Simulation summary

Calculations on t-tellurium(0001) (15.9-Å-thick slab) with SevenNet-l3i5 (machine-learned potential) yield a γ_surf of 0.2 J/m^2.